Calculated properties

BaAu2Ge2 (space group P4/nmm, no. 129) | r²SCAN | permittivity at 633 nm (ε1) -3.5 | permittivity at 633 nm (ε2) 13
La2Ag2Si3 (space group Cmcm, no. 63) | r²SCAN | permittivity at 633 nm (ε1) 7.3 | permittivity at 633 nm (ε2) 22
Ba2PdPtZn6 (space group Fm-3m, no. 225) | r²SCAN | permittivity at 633 nm (ε1) 8.9 | permittivity at 633 nm (ε2) 13
Zr2ZnGa3 (space group R-3m) | r²SCAN | permittivity at 633 nm (ε1) 11 | permittivity at 633 nm (ε2) 26
Ca2YSn9 (space group P4/mmm, no. 123) | r²SCAN | permittivity at 633 nm (ε1) -29 | permittivity at 633 nm (ε2) 23
SrNiAl9 (space group P6_3/mmc, no. 194) | r²SCAN | permittivity at 633 nm (ε1) -11 | permittivity at 633 nm (ε2) 38
Y3Cu5 (space group Cmcm) | r²SCAN | permittivity at 633 nm (ε1) -12 | permittivity at 633 nm (ε2) 12
Sc6PdTe2 (space group P-62m, no. 189) | r²SCAN | permittivity at 633 nm (ε1) -2.3 | permittivity at 633 nm (ε2) 15